Calculated properties

AgCl3K [R-3c], initial space group R3c | PBEsol | formation energy per atom -1.1 eV atom⁻¹
BiCsNaTl [R3m] | PBEsol | formation energy per atom -0.3 eV atom⁻¹